r2SCAN run on Co5TaTi6 (Immm) (remark: doubtful) finished: ΔEf = -0.3 eV atom⁻¹
r2SCAN+rVV10 run on Sb2Te2Se (Cm) (remark: doubtful: it includes the strain energy of another functional's geometry) finished: ΔEf = -0.2 eV atom⁻¹
r2SCAN+SOC run on Cu2MgBaSi2 (P-3m1) (remark: doubtful: it includes the strain energy of another functional's geometry) finished: ΔEf = -0.3 eV atom⁻¹
SCAN+rVV10 run on ScIn2N3 (Immm) (remark: doubtful: it includes the strain energy of another functional's geometry) finished: ΔEf = -0.7 eV atom⁻¹
PBEsol run on Fe9Al2In10 (C2) finished: ΔEf = 0.1 eV atom⁻¹
r2SCAN run on Al6N2P3As (Cm) finished: ΔEf = -0.8 eV atom⁻¹
MACE-MPA-0 (machine-learned potential) run on tricesium arsenide (P6_3cm) finished: ΔEf = -0.3 eV atom⁻¹
vdW-DF3-opt2 run on ordered ZnGa1.5Al1.5 (Immm) (remark: doubtful: it includes the strain energy of another functional's geometry) finished: ΔEf = 0.0 eV atom⁻¹